Compound	Space group	System	Method	Average volume per atom [Å³ per atom]
trigonal MoSiGe	P3212, No. 153	-1.5% isotropic strain within the (11-20) plane	PET-MAD-S 1.6 (machine-learned potential)	14